First-principles data

According to LAK on r2SCAN geometries, an In atom (bonded to 5 O; 3.24 Å from the defect) at an O vacancy (charge 0; the missing O was bonded to 1 In, 1 Ga and 1 Zn; nearest metals Zn at 1.7 Å, In at 1.8 Å, Ga at 2.4 Å, Zn at 2.9 Å and In at 3.2 Å) in a-In–Ga–Zn–O with cation ratio In:Ga:Zn = 2:1:2 (remark: such values missed their lab check, which had only other elements; a learned potential made the glass; the sign means little, as η is near 1) has a C_Q (e²qQ/h) of ¹¹⁵In of 155 MHz.
According to r²SCAN, an In atom (bonded to 5 O; 3.74 Å from the defect) at an O vacancy holding one H (charge -1; as H on metal; the missing O was bonded to 2 In and 1 Zn; nearest metals In at 1.8 Å, In at 1.8 Å, Zn at 2.0 Å, Ga at 3.0 Å and Ga at 3.4 Å) in amorphous InGaZnO4 generated with a cooling rate of 3 K/ps (remark: such values missed their lab check, which had only other elements; a learned potential made the glass; metals trap two of the electrons, and in HSE06 such forms are almost never as stable as charge +1) has a C_Q (e²qQ/h) of ¹¹⁵In of -74 MHz and an asymmetry parameter of the nuclear quadrupole interaction of 0.19.
According to r2SCAN with semicore states, an In atom (bonded to 5 O at 2.07 to 2.38 Å) in amorphous In2O3 (pristine, quenched model 4) (remark: such values missed their lab check, which had only other elements; a learned potential made the glass) has a C_Q (e²qQ/h) of ¹¹⁵In of 292 MHz.
According to r2SCAN with semicore states, an In atom (bonded to 6 O at 2.08 to 2.42 Å) in amorphous In-Ga mixed oxide with a molar In-to-Ga ratio of 2:1 (pristine, quenched model 1) (remark: such values missed their lab check, which had only other elements; a learned potential made the glass) has a C_Q (e²qQ/h) of ¹¹⁵In of 375 MHz.
According to r²SCAN, an In atom (bonded to 6 O at 2.10 to 2.30 Å) in a-In–Ga–Zn–O with cation ratio In:Ga:Zn = 1:3:2 (pristine, quenched model 5) (remark: such values missed their lab check, which had only other elements; a learned potential made the glass) has a C_Q (e²qQ/h) of ¹¹⁵In of -147 MHz and an asymmetry parameter of the nuclear quadrupole interaction of 0.41.
According to LAK on r2SCAN geometries, an In atom (bonded to 6 O at 2.03 to 2.22 Å) in a-In–Ga–Zn–O with cation ratio In:Ga:Zn = 2:1:1 (pristine, quenched model 3) (remark: such values missed their lab check, which had only other elements; a learned potential made the glass) has a C_Q (e²qQ/h) of ¹¹⁵In of -117 MHz.
According to r²SCAN, an In atom (bonded to 6 O at 2.07 to 2.38 Å) in amorphous In-Zn mixed oxide with a molar In-to-Zn ratio of 2:1 (pristine, quenched model 2) (remark: such values missed their lab check, which had only other elements; a learned potential made the glass) has a C_Q (e²qQ/h) of ¹¹⁵In of 143 MHz and an asymmetry parameter of the nuclear quadrupole interaction of 0.79.
At the HSE06 on r2SCAN geometries level, an In atom (bonded to 6 O at 2.13 to 2.39 Å) in a-In–Ga–Zn–O with cation ratio In:Ga:Zn = 3:1:1 (pristine, quenched model 1) (remark: such values missed their lab check, which had only other elements; a learned potential made the glass) shows a C_Q (e²qQ/h) of ¹¹⁵In of 167 MHz.
At the HSE06 on r2SCAN geometries level, an In atom (bonded to 5 O at 2.10 to 2.15 Å) in a-In–Ga–Zn–O with cation ratio In:Ga:Zn = 2:2:1 (pristine, quenched model 4) (remark: such values missed their lab check, which had only other elements; a learned potential made the glass) shows a C_Q (e²qQ/h) of ¹¹⁵In of 245 MHz.
At the r²SCAN level, an In atom (bonded to 6 O at 2.13 to 2.24 Å) in amorphous In-Ga mixed oxide with a molar In-to-Ga ratio of 1:1 (pristine, quenched model 1) (remark: such values missed their lab check, which had only other elements; a learned potential made the glass) shows a C_Q (e²qQ/h) of ¹¹⁵In of -63 MHz and an asymmetry parameter of the nuclear quadrupole interaction of 0.84.
At the r2SCAN with semicore states level, an In atom (bonded to 5 O at 2.12 to 2.28 Å) in a-In–Ga–Zn–O with cation ratio In:Ga:Zn = 10:1:1 (pristine, quenched model 4) (remark: such values missed their lab check, which had only other elements; a learned potential made the glass) shows a C_Q (e²qQ/h) of ¹¹⁵In of 112 MHz.
According to r²SCAN, an In atom (bonded to 6 O; to 5 O without the defect; 3.84 Å from the defect) at an O vacancy (charge +2; the missing O was bonded to 3 In and 1 Zn; nearest metals In at 2.1 Å, In at 2.2 Å, Zn at 2.4 Å, In at 2.8 Å and Zn at 3.5 Å) in amorphous In-Ga-Zn oxide (In:Ga:Zn = 1:1:2) (remark: such values missed their lab check, which had only other elements; a learned potential made the glass; includes a lasting rearrangement of the glass) has a C_Q (e²qQ/h) of ¹¹⁵In of 157 MHz and an asymmetry parameter of the nuclear quadrupole interaction of 0.38.
According to r2SCAN with semicore states, an In atom (bonded to 5 O at 2.09 to 2.23 Å) in amorphous In-Ga oxide (In:Ga = 3:1) (defect-free, quenched sample 3) (remark: such values missed their lab check, which had only other elements; a learned potential made the glass) has a C_Q (e²qQ/h) of ¹¹⁵In of -124 MHz.
At the HSE06 on r2SCAN geometries level, an In atom (with a share of the trapped electrons; neighbours O at 2.12, 2.16, 2.22 and 2.35 Å; nearest metal In at 2.86 Å; 1.89 Å from the defect) at an O vacancy (charge 0; the missing O was bonded to 3 In; nearest metals In at 1.5 Å, In at 1.9 Å, In at 2.9 Å, In at 3.5 Å and In at 3.7 Å) in a-In–Ga–Zn–O with cation ratio In:Ga:Zn = 4:1:1 (remark: such values missed their lab check, which had only other elements; a learned potential made the glass; the structure isn't a minimum in HSE06) shows a C_Q (e²qQ/h) of ¹¹⁵In of 308 MHz and an asymmetry parameter of the nuclear quadrupole interaction of 0.44.
According to r²SCAN, an In atom (bonded to 6 O; to 7 O without the defect; 2.90 Å from the defect) at interstitial H (charge +1; as a hydroxyl; nearest metals Zn at 2.2 Å, Zn at 2.3 Å, Zn at 2.4 Å, In at 2.8 Å and In at 2.9 Å) in amorphous In-Ga-Zn oxide (In:Ga:Zn = 5:1:6) (remark: such values missed their lab check, which had only other elements; a learned potential made the glass) has a C_Q (e²qQ/h) of ¹¹⁵In of -286 MHz and an asymmetry parameter of the nuclear quadrupole interaction of 0.70.
According to LAK on r2SCAN geometries, an In atom (bonded to 5 O and 1 H; to 6 O without the defect; 1.98 Å from the defect) at an O vacancy holding one H (charge +1; as H on metal; the missing O was bonded to 1 In and 3 Ga; nearest metals Ga at 2.0 Å, In at 2.3 Å, Ga at 2.4 Å, Ga at 2.9 Å and In at 3.6 Å) in amorphous In-Ga mixed oxide with a molar In-to-Ga ratio of 1:5 (remark: such values missed their lab check, which had only other elements; a learned potential made the glass) has a C_Q (e²qQ/h) of ¹¹⁵In of 138 MHz.
According to LAK on r2SCAN geometries, an In atom (bonded to 5 O at 2.06 to 2.52 Å) in a-In–Ga–Zn–O with cation ratio In:Ga:Zn = 4:2:3 (pristine, quenched model 4) (remark: such values missed their lab check, which had only other elements; a learned potential made the glass) has a C_Q (e²qQ/h) of ¹¹⁵In of -211 MHz.
According to r²SCAN, an In atom (bonded to 4 O; to 5 O without the defect; 2.19 Å from the defect) at an O vacancy (charge 0; the missing O was bonded to 4 In; nearest metals In at 1.8 Å, In at 2.2 Å, In at 2.3 Å, In at 2.5 Å and In at 3.7 Å) in a-In–Ga–Zn–O with cation ratio In:Ga:Zn = 5:1:3 (remark: such values missed their lab check, which had only other elements; a learned potential made the glass) has a C_Q (e²qQ/h) of ¹¹⁵In of 269 MHz and an asymmetry parameter of the nuclear quadrupole interaction of 0.58.
At the LAK on r2SCAN geometries level, an In atom (bonded to 5 O at 2.05 to 2.26 Å) in amorphous In-Ga-Zn oxide (In:Ga:Zn = 1:2:1) (defect-free, quenched sample 2) (remark: such values missed their lab check, which had only other elements; a learned potential made the glass) shows a C_Q (e²qQ/h) of ¹¹⁵In of -266 MHz.
According to LAK on r2SCAN geometries, an In atom (bonded to 5 O at 2.09 to 2.32 Å) in amorphous In-Zn oxide (In:Zn = 1:3) (defect-free, quenched sample 2) (remark: such values missed their lab check, which had only other elements; a learned potential made the glass) has a C_Q (e²qQ/h) of ¹¹⁵In of -223 MHz.
According to LAK on r2SCAN geometries, an In atom (bonded to 5 O; to 6 O without the defect; 2.75 Å from the defect) at interstitial H (charge +1; as a hydroxyl; nearest metals Zn at 2.2 Å, In at 2.5 Å, In at 2.5 Å, Zn at 2.7 Å and In at 2.8 Å) in amorphous In-Zn oxide (In:Zn = 5:1) (remark: such values missed their lab check, which had only other elements; a learned potential made the glass) has a C_Q (e²qQ/h) of ¹¹⁵In of 251 MHz.
According to LAK on r2SCAN geometries, an In atom (neighbours O at 2.09, 2.10, 2.12, 2.19, 2.30 and 2.30 Å; nearest metal Zn at 3.03 Å; 2.33 Å from the defect) at interstitial H (charge +1; as a hydroxyl; nearest metals In at 2.3 Å, Zn at 2.5 Å, In at 2.6 Å, Zn at 3.0 Å and In at 3.1 Å) in amorphous In-Ga-Zn oxide (In:Ga:Zn = 2:1:3) (remark: such values missed their lab check, which had only other elements; a learned potential made the glass) has a C_Q (e²qQ/h) of ¹¹⁵In of -171 MHz and an asymmetry parameter of the nuclear quadrupole interaction of 0.59.
According to HSE06 on r2SCAN geometries, an In atom (bonded to 6 O; 3.70 Å from the defect) at interstitial H (charge -1; as H on metal; nearest metals Zn at 1.6 Å, In at 2.0 Å, Zn at 2.3 Å, Zn at 2.8 Å and In at 3.3 Å) in amorphous In-Zn mixed oxide with a molar In-to-Zn ratio of 1:2 (remark: such values missed their lab check, which had only other elements; a learned potential made the glass; usually not the lowest form at this charge) has a C_Q (e²qQ/h) of ¹¹⁵In of -232 MHz.
According to r2SCAN with semicore states, an In atom (bonded to 6 O at 2.02 to 2.41 Å) in amorphous In-Zn oxide (In:Zn = 1:1) (defect-free, quenched sample 4) (remark: such values missed their lab check, which had only other elements; a learned potential made the glass) has a C_Q (e²qQ/h) of ¹¹⁵In of -354 MHz.